Simulation summary

Within r²SCAN+SOC, In$_3$BAs$_4$ (space group Pmm2, No. 25) is found to have an average volume per atom of 24 Å^3/atom.
Ga$_2$AlB$_2$As$_5$ (space group Cm, No. 8) was studied in MS-PBEl, where its average volume per atom equals 19 Å^3/atom.
Au3Ag (space group Pmm2) (at 4.5 GPa) was studied in HSE06, where its average volume per atom equals 17 Å^3/atom.
Hf3ZrSn2 (space group P-4m2) (-1.5% biaxial strain in the (001) plane) was studied in PBEsol, where its average volume per atom equals 21 Å^3/atom.
Within r²SCAN, Ga$_3$As$_2$Sb (space group Pmn2$_1$, No. 31) is found to have an average volume per atom of 25 Å^3/atom.
Ti6In2O (space group P-3m1) was studied in LDA, where its average volume per atom equals 15 Å^3/atom.
ordered Hg$_{0.75}$Zn$_{0.25}$S$_{0.25}$Te$_{0.75}$ (space group R3m, No. 160) was studied in PBEsol, where its average volume per atom equals 30 Å^3/atom.
Within PET-OMat-S+D3(BJ) (machine-learned potential), AgZn2GaSe4 (space group I-42m) (+1.2% uniaxial strain along [110]) is found to have an average volume per atom of 24 Å^3/atom.
Within PBEsol, V$_5$WN$_6$ (vanadium tungsten nitride) (space group P$\bar{6}$2m, No. 189) is found to have an average volume per atom of 9 Å^3/atom.
ScAl2CNO (space group R-3m) was studied in HSE06, where its average volume per atom equals 11 Å^3/atom.
Within r²SCAN+D3(BJ), ordered AuGaTe$_{1.5}$Se$_{0.5}$ (space group C2, No. 5) ((001) in-plane biaxial strain of -1.2%) is found to have an average volume per atom of 28 Å^3/atom.
Within r²SCAN, Ba$_4$SeSH$_4$ (space group Cmmm, No. 65) is found to have an average volume per atom of 24 Å^3/atom.